Simulation summary

formula & space group & theory & volume [Å³/atom] \\
\hline
BiSbTe₂S & No. 10 & HSE06+D3(BJ) & 28.5 \\